Calculated properties

Cu3NbTe2Se2 (Cmm2) by r²SCAN and r²SCAN+rVV10 => largest ωLO among the polar modes 312 cm⁻¹